DFT results

Task: estimate the PBEsol result for monoclinic intermetallic Pd$_{4}$Ni (C2/m) (remark: doubtful).
Answer: magnetization M 0.43 Bohr magnetons per atom

Task: estimate the HSEsol result for triclinic calcium aluminum cobalt oxide (Ca$_{2}$AlCoO$_{5}$) (P1) (remark: not the ground state).
Answer: magnetization M 0.33 Bohr magnetons per atom

Task: estimate the HSE06 result for tetragonal PbVO$_{2}$H (P4/mmm) (on the lattice of BaVO2H).
Answer: magnetization M 0.40 Bohr magnetons per atom

Task: estimate the AM05 result for orthorhombic intermetallic Mn$_{2}$Al$_{3}$In (Fmmm).
Answer: magnetization M 0.48 Bohr magnetons per atom

Task: estimate the r2SCAN result for orthorhombic Nb$_{3}$Fe$_{3}$Ni$_{3}$InGa$_{2}$ (Imm2).
Answer: magnetization M 0.50 Bohr magnetons per atom

Task: estimate the PBEsol+SOC result for trigonal intermetallic Ir$_{2}$Ni (P$\bar{3}$m1).
Answer: magnetization M 0.03 Bohr magnetons per atom

Task: estimate the HISS result for Mn2YBiO6 (R3).
Answer: magnetization M 0.80 Bohr magnetons per atom

Task: estimate the r2SCAN+rVV10 result for thortveitite-type Co$_{2}$P$_{2}$O$_{7}$.
Answer: magnetization M 0.55 Bohr magnetons per atom

Q: What does r2SCAN+rVV10 give for trigonal intermetallic CoAuCu (P3m1) (+3% biaxial strain in the (11-20) plane)?
A: The magnetization M is 0.65 Bohr magnetons per atom.

Q: What does r2SCAN give for trigonal calcium manganese phosphide (CaMn$_{2}$P$_{2}$) (P$\bar{3}$m1) (+0.75% uniaxial strain along [0001])?
A: The magnetization M is 1.23 Bohr magnetons per atom.

Q: What does r2SCAN give for RbCrF6 (R-3)?
A: The magnetization M is 0.12 Bohr magnetons per atom.

Task: estimate the LDA (VWN) result for tetragonal intermetallic GdAgGa$_{2}$Al (I$\bar{4}$m2).
Answer: magnetization M 1.40 Bohr magnetons per atom

Task: estimate the SCAN result for cubic intermetallic MgVFe$_{4}$ (F$\bar{4}$3m) (on the lattice of MgTiFe4) (remark: doubtful).
Answer: magnetization M 1.19 Bohr magnetons per atom

Q: What does HSE06 give for hexagonal molybdenum vanadium telluride (MoVTe$_{4}$) (P$\bar{6}$m2)?
A: The magnetization M is 0.17 Bohr magnetons per atom.

Task: estimate the r2SCAN+rVV10 result for monoclinic intermetallic Ta$_{2}$CrMn$_{2}$Fe (C2/m) (remark: doubtful).
Answer: magnetization M 0.79 Bohr magnetons per atom

Q: What does HISS give for hexagonal chromium tin oxide (CrSnO$_{2}$) (P6$_{3}$/mmc) (-0.75% biaxial strain in the (11-20) plane)?
A: The magnetization M is 0.75 Bohr magnetons per atom.

Q: What does r2SCAN give for hexagonal nickel tin oxide (NiSnO$_{2}$) (P6$_{3}$/mmc) (remark: not the ground state)?
A: The magnetization M is 0.46 Bohr magnetons per atom.

Q: What does LDA give for cubic vanadium rhodium antimonide (VRhSb) (F$\bar{4}$3m)?
A: The magnetization M is 0.33 Bohr magnetons per atom.

Task: estimate the PBEsol result for trigonal indium manganese gallium fluoride (InMnGaF$_{6}$) (P312) (+3% biaxial strain in the (0001) plane).
Answer: magnetization M 0.56 Bohr magnetons per atom

Task: estimate the LAK result for cubic intermetallic MnV$_{4}$W (F$\bar{4}$3m).
Answer: magnetization M 0.28 Bohr magnetons per atom

Q: What does r2SCAN+D3(BJ) give for orthorhombic calcium vanadium oxide (Ca$_{2}$VO$_{3}$) (Immm) (-0.8% uniaxial strain along [010])?
A: The magnetization M is 0.00 Bohr magnetons per atom.

Task: estimate the PBEsol+SOC result for CdMnP (P4/nmm).
Answer: magnetization M 1.07 Bohr magnetons per atom

Task: estimate the HSE06 result for triclinic CaMnBr$_{5}$Cl (P1).
Answer: magnetization M 0.38 Bohr magnetons per atom

Task: estimate the r2SCAN result for orthorhombic intermetallic Mg$_{5}$TiGa$_{2}$ (C222).
Answer: magnetization M 0.23 Bohr magnetons per atom